N–O bond cleavage in adsorbed NO, leaving N* and O*, on RuAl(110) with mixed Al/Ru termination by rev-vdW-DF2 => N-O distance in the transition state (breaking bond) 1.65 Å, magnitude of the transition state's imaginary frequency (rigid slab) 396 cm-1, net Bader charge on the adsorbate in the transition state -1.48 e, zero-point correction to the forward barrier -0.07 eV
Al4Sb3As (P-43m), Si on As's site, an ordered alloy, with the pure elements as reservoirs by rev-vdW-DF2 with HSE06 band edges (remark: not checked against measurements) => formation energy with Fermi level in mid gap 1.37 eV, most stable charge with Fermi level in mid gap -1 e
monoclinic HfO2 (P21/c), Ba on Hf's site next to a vacancy of O, on the O site with 3 Hf neighbours at a mean 2.08 Å, net spin 0 μB at charge 0 and 1 μB at charge -1 by HISS (remark: such barriers missed their lab check, and real ones can be far lower) => classical capture barrier from the configuration-coordinate curves (electron capture at charge 0) 0.01 eV, Marcus capture barrier (electron capture at charge 0) 0.01 eV
bare m-ZrO₂(1̄11), band of the Mo-Cl stretch of Cl bonded to Mo (one mode per cell) at the reacting site after the step MoO2Cl2 → MoO2Cl* + Cl*, slab model with a cell area of 1.3 nm² by rev-vdW-DF2 (remark: such values missed their lab check in r2SCAN+rVV10; the product may have lower forms) => harmonic wavenumber 399 cm-1
amorphous Ga-Zn oxide (Ga:Zn = 2:1), O atom (bonded to 2 Ga and 1 Zn; 2.70 Å from the defect) at an O vacancy with one H 4.1 Å away (charge -1; as H on metal; the missing O was bonded to 2 Ga and 1 Zn; the metals nearest to the vacant site are Zn at 1.3 Å, Ga at 1.4 Å, Ga at 2.5 Å, Ga at 3.3 Å and Ga at 3.7 Å) by r2SCAN (remark: such values missed their lab check; a learned potential made the glass; metals trap two of the electrons; includes a lasting rearrangement of the glass) => quadrupole coupling C_Q of ¹⁷O 4.85 MHz, field-gradient asymmetry η 0.61
Ru (P6₃/mmc, hexagonal), Ar at a vacancy trap site, nearest neighbors of Ar: 12 Ru by RPBE on rescaled r2SCAN geometries (remark: not checked against measurements; the small cell strains the interstitial, raising its energy) => binding energy of interstitial Ar to the vacancy (positive if they attract, without zero-point energy) 7.76 eV, binding energy of interstitial Ar to the vacancy (positive if they attract, with zero-point energy from r2SCAN) 7.81 eV
Sn(NMe2)4 adsorbed on bare GaN(10-10), coverage 1.01 per nm², intact by rev-vdW-DF2//r2SCAN+rVV10 (remark: not checked against measurements) => adsorption energy (negative if bound) -4.14 eV
single oxygen vacancy flanked by 2 N that substitute for 2 O, near the interface of amorphous SiO₂ on amorphous InGaZnO₄, a-InGaZnO₄ side of interface 2, d = 0.7 Å by HISS (remark: one site in one model; a metastable level in HSE06; its depth differs with its charge; the same calculation in HSE06 missed its lab check) => transition level above valence band of amorphous InGaZnO4 (-1/-2) 3.34 eV
the aqueous cleavage of the Ge-N bond of GeF3-NH2 (a cluster model of the oxidised surface of a nitride of Ge) by HCl, 3 further explicit waters, etchant at 1 mol/L, its parts already together, associative path by ωB97M-V/SMD//B3LYP-D4 (remark: this method missed its lab check) => Gibbs energy of the reactant complex relative to the separated reactants (25 °C) 28.0 kJ/mol, Gibbs energy of the first intermediate relative to the separated reactants (adduct, 25 °C) -19.5 kJ/mol, Gibbs energy of the second intermediate relative to the separated reactants (adduct, 25 °C) -46.3 kJ/mol, Gibbs energy of the third transition state relative to the separated reactants (Ge-O forms, 25 °C) -43.0 kJ/mol, Gibbs energy of the third intermediate relative to the separated reactants (adduct, 25 °C) -90.9 kJ/mol, Gibbs energy of the fourth transition state relative to the separated reactants (Ge-N breaks and 3 H transfers, 25 °C) -5.1 kJ/mol
In/β-Mo₂N(001) (single adatom, clean surface) by rev-vdW-DF2 => distance to the nearest N atom (at the easiest hop's saddle) 2.59 Å, height above the clean surface's outermost atom (at the easiest hop's saddle) 2.13 Å, Bader charge (at the easiest hop's saddle) 0.18 e, magnitude of its Hirshfeld spin moment (at the easiest hop's saddle) 0.00 μB
amorphous In-Ga mixed oxide with a molar In-to-Ga ratio of 1:2, O atom (bonded to 1 In and 2 Ga; 3.53 Å from the defect) at interstitial H (charge -1; as H on metal; nearest metals Ga at 1.8 Å, In at 2.1 Å, In at 2.4 Å, In at 3.3 Å and Ga at 3.5 Å) by r2SCAN (remark: not checked against measurements; a learned potential made the glass; usually not the lowest form at this charge; includes a lasting rearrangement of the glass; without the cell's charged background, about 0.2 eV higher per unit of positive charge; with the core hole its sign may differ) => initial-state O 1s binding-energy shift (relative to its element's mean in the defect-free film) -0.35 eV, initial-state O 1s binding-energy shift (relative to the same atom without the defect) -0.12 eV
Si(110), with one H on each top Si atom, then modified (added HCl: 1.6 per nm²), recoil ejection of H from the surface, kick along the outward normal to the H atom, which has 1 H-Si bond to the surface and lies 1.12 Å below the highest atom, 1.25 nm² cell at 0 K by r2SCAN (remark: Bader's method divides the host's own bonds unreliably) => mean Bader charge of the Si bonded to it (before the kick) 1.86 e
regular arsenic-arsenic bond near the interface of Al₂O₃ with the arsenic-terminated (001) face of GaAs, 1.0 Å into the GaAs from interface 1, the upper As-terminated (001) face of GaAs against Al2O3, total charge 0, reaction: As-As + NH3 → As-NH2 + H-As by r2SCAN+rVV10 + transition-state theory with a kT/h prefactor (remark: one path at one site in one model; not checked against measurements) => log10 of the zero-point-corrected forward rate per second (at 125 °C) -10.1, log10 of the zero-point-corrected forward rate per second (at 400 °C) -0.4
diffusion of the pair of substitutional Ti and a vacancy on Al sites along the coincidence interface of Al3Sc(111) with Ti-terminated TiN(111), 1:4 heterointerface supercell, azimuthal angle 0°, misfit strain of -3.4% and -3.4% accommodated in TiN by PBEsol (remark: the same calculation in r2SCAN missed its lab check; an idealized interface; not relaxed in its magnetic state) => migration barrier (along [10-1]) 1.24 eV, migration barrier (along [-12-1]) 1.24 eV, migration barrier in the easiest direction minus the bulk's 0.15 eV, migration barrier in the easiest direction minus the bulk's, plus the segregation energy 0.36 eV
α-quartz SiO₂ (P3₂21, trigonal), hafnium–fluorine complex (Hf_Si–F_O), spin-1/2 center with charge 0 and roughly C1 symmetry by PBEsol on HSE06 geometries (remark: this charge is never the stable one) => net spin on all the F atoms 0.13 electrons, net spin on all the Hf atoms 0.15 electrons, net spin on all the O atoms 0.26 electrons, net spin on all the Si atoms 0.46 electrons
the aqueous conversion of [Mo(C2H5O7P2)(OH)(H2O)3]⁻ (octahedral, quartet, ligand bound by 2 phosphoryl O, protonated at alcohol O and phosphoryl O) to [Mo(C2H4O7P2)(H2O)4]⁻ (octahedral, quartet, ligand bound by 2 phosphoryl O, protonated at alcohol O), balanced by liquid water; ligand, in any protonation state: 1-hydroxyethane-1,1-diphosphonate by ωB97M-V/SMD//B3LYP-D4 with no outer waters (remark: not checked against measurements) => standard Gibbs energy change at 25 °C 5.5 kJ/mol
pristine Al(111), ordered monolayer of the amine C18H39N (R-NH2 → RNH2*, R = octadecyl), coverage 4.84 molecules nm⁻², 1 per surface cell by rev-vdW-DF2 (remark: not checked against measurements) => work function of the uncoated surface 4.32 eV
Aurivillius-phase SrBi2Ta2O9 (Cmc21), interstitial Mn by HSE06 (remark: a lower state may be missing; less sure for a partly filled d or f shell; the host's gap is unsure; this method missed its lab check) => transition level above valence band (+5/+4) 0.49 eV, transition level below conduction band (+5/+4) 3.26 eV, transition level above valence band (+4/+3) 1.39 eV, transition level below conduction band (+4/+3) 2.37 eV
amorphous In-Zn mixed oxide with a molar In-to-Zn ratio of 2:1, O atom (bonded to 3 In and 1 Zn at 2.11 to 2.17 Å), pristine structure from quench run 7 by LAK on r2SCAN geometries (remark: such values missed their lab check; a learned potential made the glass) => quadrupole coupling C_Q of ¹⁷O 2.14 MHz
Mo2C (Pbcn), cleavage on the (100) plane, ζ-Fe2N-type structure, axes a < c < b, a cut that shares one atomic plane's atoms between the two sides, with C outermost on both sides by r2SCAN => longitudinal elastic stiffness along the plane's normal 484 GPa
In-Ga-Zn oxide (amorphous, 4:2:3 metal atomic ratio), In atom (neighbours O at 2.11, 2.13, 2.19 and 2.23 Å; nearest metal Ga at 3.12 Å; 2.22 Å from the defect) with the most spin in its sphere at an O vacancy with one H 3.1 Å away (charge 0; as H on metal; the missing O was bonded to 1 In, 1 Ga and 2 Zn; the metals nearest to the vacant site are Zn at 1.9 Å, In at 2.2 Å, In at 2.4 Å, Ga at 2.7 Å and Ga at 3.4 Å) by LAK on r2SCAN geometries (remark: not checked against measurements; a learned potential made the glass; it may ionize in a larger cell; the isotropic part lacks core polarization; this form is never the stable one in HSE06) => isotropic ¹¹⁵In hyperfine coupling 3259 MHz, principal ¹¹⁵In hyperfine value (smallest in size) 3185 MHz, principal ¹¹⁵In hyperfine value (middle in size) 3189 MHz, principal ¹¹⁵In hyperfine value (largest in size) 3403 MHz
Ge-doped GaSb (F-43m, 5.5×10²⁰ cm⁻³, 3.12% of Sb sites substituted), periodic dopant array, charge state q = 0, cell fixed to the undoped r2SCAN+rVV10 lattice, no SOC by r2SCAN (remark: the same calculation in HSE06 missed its lab check) => rise of the absorption edge 0.451 eV, optical effective mass of the holes 0.321 m_e, unscreened plasma energy 1.54 eV
a-InGaZnO₄ obtained at a quenching rate of 3 K ps⁻¹, O atom (neighbours Ga at 1.95 Å (which has 4 O), In at 2.16 Å (5 O), In at 2.25 Å (5 O), In at 2.34 Å (6 O)), quenched sample no. 7, free of defects, convolved with a 1 eV broadening function, energies calibrated on the observed peak of ZnO by r2SCAN with half a core hole (remark: such values missed their lab check; a learned potential made the glass) => onset of the O K-edge absorption (where the cross-section reaches 0.25 Mb) 532.10 eV, centroid of the O K-edge absorption (over 528 to 548 eV) 538.19 eV, peak energy of the O K-edge absorption (1st of 2 peaks) 534.0 eV, peak energy of the O K-edge absorption (2nd of 2 peaks) 539.2 eV
In-Ga-Zn oxide (amorphous, 1:2:1 metal atomic ratio), O atom (bonded to 3 Ga; 3.87 Å from the defect) at an O vacancy (charge 0; the missing O was bonded to 1 In, 1 Ga and 1 Zn; nearest metals Ga at 1.7 Å, In at 1.8 Å, Zn at 1.9 Å, Ga at 3.7 Å and In at 4.0 Å) by r2SCAN (remark: such values missed their lab check; a learned potential made the glass) => quadrupole coupling C_Q of ¹⁷O 4.89 MHz, field-gradient asymmetry η 0.43
In₂O₃ in non-crystalline form, reaction In-O + HBr → In-Br + H-O of one molecule with one In-O bond, for cleavage of one 2.07 Å bond chosen for its low transition- and final-state energies, with attack on In bound to 5 O and the leaving O bridging 3 In at 93° and 115° to the cleaved bond by r2SCAN+rVV10 (remark: this method missed its lab check on reaction energies; a learned potential made the glass; other bonds change too; the search is unsure in glasses with a metal; the molecule splits at another bond first; the attacked bond doesn't fully break) => reaction energy (from the free gas and the empty glass, negative if favourable) -0.39 eV
GeSe₂ in non-crystalline form, one H2 molecule, at the migration bottleneck of one glass model, centred 2.59 Å from the nearest atom before gas insertion, tightest contact 2.77 Å from guest H to host Se by r2SCAN+rVV10 (remark: a learned potential made the glass) => length of the hop over the barrier 4.5 Å, largest net move of an atom of the glass in the hop over the barrier 0.5 Å, barrier of that single hop from its shallower side (at coarser settings) 0.27 eV, barrier of that single hop from its deeper side (at coarser settings) 0.34 eV
clean AlN(101̄0) slab, surface N atom (bonded to 3 Al, and to Hf of the adsorbate; 0.2 Å above the adsorbate-free surface's top heavy atom) beside adsorbed HfCp(NMe2)3 (with a ligand detached from its metal), 0.59 nm⁻² coverage by r2SCAN ΔSCF on r2SCAN+rVV10 geometries (remark: its lab check passed, but had no case like this; partly dissociated, with a bond stretched by over 18%; at best metastable, as a reacted form is lower) => core-level N 1s binding-energy shift (relative to the substrate's own line) 0.12 eV, initial-state part of the N 1s shift (relative to the substrate's own line) 0.34 eV, final-state (screening) part of the N 1s shift (relative to the substrate's own line) -0.22 eV
Pt(111)/w-Al₀.₆₇Sc₀.₃₃N(0001)/Pt(111) capacitor in short circuit, t = 8 cation planes, chain-ordered alloy with zigzag chains of the less abundant cation, fcc Pt lattice-matched to the film by strain, abrupt single-domain model, 1 ML Ta replacing the outermost electrode plane at the top interface, P away from the top interface by RPBE on r2SCAN+rVV10 geometries (remark: not checked against measurements; an electrode reconstructed) => shift of the top interface's electron barrier from the unmodified interface's -0.98 eV
amorphous In-Ga mixed oxide with a molar In-to-Ga ratio of 1:1, In atom (bonded to 5 O; 3.07 Å from the defect) (the lower in shift of 2 such) at interstitial H (charge -1; as H on metal; nearest metals Ga at 1.7 Å, Ga at 2.0 Å, In at 3.1 Å, In at 3.1 Å and In at 3.3 Å) by r2SCAN (remark: not checked against measurements; a learned potential made the glass; usually not the lowest form at this charge; without the cell's charged background, about 0.2 eV higher per unit of positive charge; with the core hole its sign may differ) => initial-state In 1s binding-energy shift (relative to its element's mean in the defect-free film) -0.03 eV, initial-state In 1s binding-energy shift (relative to the same atom without the defect) 0.08 eV
hydrogen interstitial defect in amorphous In-Ga-Zn oxide of metal composition In:Ga:Zn = 2:1:2, 161-atom model no. 6 by HISS + transition-state theory with r2SCAN prefactors (remark: a learned potential made the glass; the activation energy is too high, to judge by measurements) => log10 of the defect's diffusivity in cm²/s (charge +1, at 100 °C) -19.8, log10 of the defect's diffusivity in cm²/s (charge +1, at 200 °C) -16.0, log10 of the defect's diffusivity in cm²/s (charge +1, at 300 °C) -13.5, log10 of the defect's diffusivity in cm²/s (charge +1, at 400 °C) -11.8
splitting of MoO₂(OH)-OMoO₂OH (model cluster for MoO₃) at its Mo–O bond by the HF₂⁻ anion together with the NH₄⁺ cation in aqueous medium, 3 additional explicit water molecules, 1 M preassociated etchant, incoming ligand binds to the metal first by r2SCAN-D4/SMD//B3LYP-D4 (remark: this method missed its lab check; the change with temperature is unreliable; a lower path may exist; the metal has fewer neighbors than in many solids, so may react far more easily than its film; the metal may hold too few waters; ωB97M-V's barriers on metals are below measured ones; forms with a further bridge, which can be much lower, were left out) => log10 of the Eyring rate per bond in s⁻¹ (80 °C, 1 mol/L of preassociated etchant) 8.6
gaseous ReBr5, name: rhenium pentabromide by G0W0@ωB97X-D3(BJ)//ωB97X-D3(BJ) (remark: not checked against measurements) => binding energy of occupied level 7 (counted from the highest, with levels of like energy grouped) 11.3 eV, binding energy of occupied level 8 (counted from the highest, with levels of like energy grouped) 12.3 eV, binding energy of occupied level 9 (counted from the highest, with levels of like energy grouped) 12.8 eV, binding energy of occupied level 10 (counted from the highest, with levels of like energy grouped) 13.2 eV, binding energy of occupied level 11 (counted from the highest, with levels of like energy grouped) 13.6 eV, binding energy of occupied level 12 (counted from the highest, with levels of like energy grouped) 13.7 eV